| formula | symmetry | theory | imaginary part of the interband dielectric function at 3 eV | imaginary part of the interband dielectric function at 5 eV |
|---|---|---|---|---|
| Rh3BSb | P-1 | DFT (r2SCAN) | 14 | 9.8 |